compound & system & method & remark & result \\
\hline
bare Si(100), with buckled dimers (p(2×2)) & surface Si atom (bonded to 3 Si, and to Zr of the adsorbate; 0.1 Å below the adsorbate-free surface's top heavy atom; one of 2 alike) beside intact adsorbed Zr(NEtMe)4, coverage 0.42 per nm² & r2SCAN ΔSCF on r2SCAN+rVV10 geometries & its lab check passed, but had no case like this; partly dissociated, with a bond stretched by over 18% & Si 2p3/2 core ionization energy (relative to the vacuum level of the surface with no adsorbate, calibrated using one experimental peak) 103.43 eV; Si 2p3/2 relative binding energy (substrate line set to zero) -0.81 eV; initial-state Si 2p3/2 chemical shift referenced to the substrate signal -0.80 eV; Si 2p3/2 final-state shift vs. the substrate line -0.01 eV \\
(OH + H)/Si$_{0.5}$Ge$_{0.5}$(100) (Si–OH and Ge–H on each dimer, alternate sides of the row) & surface Si atom (bonded to 2 Si and Ge, and to F of the adsorbate; 3.0 Å below the adsorbate-free surface's top heavy atom) beside reacted SF6 (split into F4S (with no bond to the surface) and 2 × F (on Si)), adsorbate coverage of 0.82 per nm² & PBEsol ΔSCF on r2SCAN+rVV10 geometries & its lab check passed, but had no case like this; one random arrangement of the alloy; other products may be lower & Si 2p3/2 core ionization energy (relative to the vacuum level of the surface with no adsorbate, calibrated using one experimental peak) 104.78 eV; Si 2p3/2 relative binding energy (substrate line set to zero) 1.02 eV \\
(0001)-oriented β-Si$_3$N$_4$ with surface concentrations of 6.0 × 10¹⁴ OH/cm² and 6.0 × 10¹⁴ NH/cm² & Si atom (bonded to 3 Cl and Si) of intact adsorbed Si2Cl6, adsorbate coverage of 0.67 per nm² & HSE06 ΔSCF on r2SCAN+rVV10 geometries & its lab check passed, but had no case like this; the surface is metastable, as it has a lower form; partly dissociated, with a bond stretched by over 18%; a bond of the surface opens & Si 2p3/2 core ionization energy (relative to the vacuum level of the surface with no adsorbate, calibrated using one experimental peak) 108.20 eV; Si 2p3/2 relative binding energy (substrate line set to zero) 1.06 eV \\
amorphous SiO$_2$ with 4.1 OH groups/nm² & Si atom (in a molecule with no bond to the surface; bonded to O and 3 C) of intact adsorbed SiMe3(OH), adsorbate coverage of 0.69 per nm² & r2SCAN ΔSCF on r2SCAN+rVV10 geometries & its lab check passed, but had no case like this; one small patch, and a learned potential made the glass; the surface is metastable, as it has a lower form & Si 2p3/2 core ionization energy (relative to the vacuum level of the surface with no adsorbate, calibrated using one experimental peak) 106.19 eV; Si 2p3/2 relative binding energy (substrate line set to zero) -2.67 eV; initial-state Si 2p3/2 chemical shift referenced to the substrate signal -2.51 eV; Si 2p3/2 final-state shift vs. the substrate line -0.16 eV \\
bare a-InGaZnO$_4$ surface & Si atom (in a molecule with no bond to the surface; bonded to 4 C) of intact adsorbed SiMe4, adsorbate coverage of 0.86 per nm² & PBEsol ΔSCF on r2SCAN+rVV10 geometries & its lab check passed, but had no case like this; one small patch, and a learned potential made the glass & Si 2p3/2 core ionization energy (relative to the vacuum level of the surface with no adsorbate, calibrated using one experimental peak) 106.11 eV \\
amorphous HfO$_2$ with 6.7 OH groups/nm² & Si atom (bonded to 3 Cl and Si, and to 2 O of the surface) of intact adsorbed Si2Cl6, adsorbate coverage of 0.84 per nm² & r2SCAN ΔSCF on r2SCAN+rVV10 geometries & its lab check passed, but had no case like this; one small patch, and a learned potential made the glass; at best metastable, as a reacted form is lower & Si 2p3/2 core ionization energy (relative to the vacuum level of the surface with no adsorbate, calibrated using one experimental peak) 106.95 eV \\
bare, unpassivated (100) MgO & Si atom (in a molecule with no bond to the surface; bonded to N and 3 C; one of 2 alike) of intact adsorbed SiMe3(NHSiMe3), adsorbate coverage of 0.71 per nm² & HSE06 ΔSCF on r2SCAN+rVV10 geometries & its lab check passed, but had no case like this & Si 2p3/2 core ionization energy (relative to the vacuum level of the surface with no adsorbate, calibrated using one experimental peak) 105.42 eV \\
hydroxylated α-Al2O3(1-102), with 4.1 terminal OH and 4.1 bridging OH per nm² & Si atom (in C3H9Si; bonded to 3 C, and to O of the surface) of reacted SiMe3Cl (split into C3H9Si (on O) and Cl (on Al)), coverage 0.82 per nm² & PBEsol ΔSCF on r2SCAN+rVV10 geometries & its lab check passed, but had no case like this; other products may be lower & Si 2p3/2 core ionization energy (relative to the vacuum level of the surface with no adsorbate, calibrated using one experimental peak) 106.21 eV \\
bare Mo(110) surface & Si atom (in BrSi; bonded to Br, and to 4 Mo of the surface) of reacted SiBr4 (split into BrSi (on Mo) and 3 × Br (on Mo)), adsorbate coverage of 0.89 per nm² & r2SCAN ΔSCF on r2SCAN+rVV10 geometries & its lab check passed, but had no case like this; other products may be lower & binding energy of the Si 2p3/2 photoemission line (zero at the Fermi level, calibrated using one measured line) 99.03 eV \\
bare 4H-SiC(11$\bar{2}$0) & surface Si atom (bonded to 3 C, and to F of the adsorbate; level with the adsorbate-free surface's top heavy atom) beside reacted HF (split into F (on Si) and H (on C)), adsorbate coverage of 0.93 per nm² & r2SCAN ΔSCF on r2SCAN+rVV10 geometries & other products may be lower & Si 2p3/2 core ionization energy (relative to the vacuum level of the surface with no adsorbate, calibrated using one experimental peak) 105.97 eV; Si 2p3/2 relative binding energy (substrate line set to zero) 0.44 eV; initial-state Si 2p3/2 chemical shift referenced to the substrate signal -0.07 eV; Si 2p3/2 final-state shift vs. the substrate line 0.51 eV \\
hydroxylated (0001) surface of wurtzite ZnO with 5.6 bridging OH groups per nm² & Si atom (in Cl5Si2; bonded to 3 Cl and Si) of reacted Si2Cl6 (split into Cl5Si2 (on O) and Cl (on Zn)), adsorbate coverage of 0.92 per nm² & r2SCAN ΔSCF on r2SCAN+rVV10 geometries & its lab check passed, but had no case like this; the slab has an unscreened polarization field; the slab's own field lowers the top's lines by roughly 0.2 eV against the substrate's; other products may be lower & Si 2p3/2 core ionization energy (relative to the vacuum level of the surface with no adsorbate, calibrated using one experimental peak) 106.51 eV \\
TaN(100) (cubic, clean, distorted) & Si atom (in I2Si; bonded to 2 I, and to Ta of the surface) of reacted SiI4 (split into I2Si (on Ta) and 2 × I (on Ta)), adsorbate coverage of 0.65 per nm² & r2SCAN ΔSCF on r2SCAN+rVV10 geometries & its lab check passed, but had no case like this; the thin slab distorts; the surface is metastable, as it has a lower form; the slab is probably too thin, so it may be 0.4 eV off; other products may be lower & binding energy of the Si 2p3/2 photoemission line (zero at the Fermi level, calibrated using one measured line) 99.62 eV \\
O-covered Ir(111) (0.25 ML, fcc sites, 2×2) & Si atom (bonded to 2 Cl, and to O and Ir of the surface) of intact adsorbed SiCl2, adsorbate coverage of 0.98 per nm² & PBEsol ΔSCF on r2SCAN+rVV10 geometries & its lab check passed, but had no case like this; a bond of the surface opens & binding energy of the Si 2p3/2 photoemission line (zero at the Fermi level, calibrated using one measured line) 100.68 eV \\
bare C54-TiSi2(001) & Si atom (in Br2Si; bonded to 2 Br, and to 2 Si and 2 Ti of the surface) of reacted SiBr4 (split into Br2Si (on Si and Ti) and 2 × Br (on Ti)), coverage 0.64 per nm² & PBEsol ΔSCF on r2SCAN+rVV10 geometries & its lab check passed, but had no case like this; the thin slab distorts; the surface is metastable, as it has a lower form; other products may be lower & binding energy of the Si 2p3/2 photoemission line (zero at the Fermi level, calibrated using one measured line) 100.22 eV; Si 2p3/2 relative binding energy (substrate line set to zero) 1.06 eV \\
bare Ge(100), with buckled dimers (p(2×2)) & Si atom (bonded to 3 Cl and Si) of intact adsorbed Si2Cl6, coverage 0.78 per nm² & HSE06 ΔSCF on r2SCAN+rVV10 geometries & its lab check passed, but had no case like this; at best metastable, as a reacted form is lower & Si 2p3/2 core ionization energy (relative to the vacuum level of the surface with no adsorbate, calibrated using one experimental peak) 106.78 eV \\